Simulation summary

Q: What does DFT (PBE) give for tetragonal tantalum niobium nitride (TaNbN) (P4/nmm, tetragonal)?
A: The formation energy per atom is -0.69 eV/atom.

Task: estimate the DFT (LDA) result for cubic intermetallic Li2InSn (Fm-3m, cubic) (pressurized to 6 GPa).
Answer: calculated energy band gap 0.00 eV

Task: estimate the SevenNet-l3i5 (machine-learned potential) result for hexagonal tantalum tungsten molybdenum phosphide (TaWMoP3) (P-6m2, hexagonal) (ordered P-6m2 structure with 0% unlike-atom pairs).
Answer: volume per atom 15.1 Å³ per atom

Q: What does PW91 give for Nb2Mo4IrPt (Pm) (-0.8% uniaxial strain along [010])?
A: The density of states N(E) averaged over approximately EF ± 0.2 eV is 1.154 states/eV per atom, the strain energy is 1.309 meV/atom and the uniaxial normal stress (compression negative) is -3.197 GPa.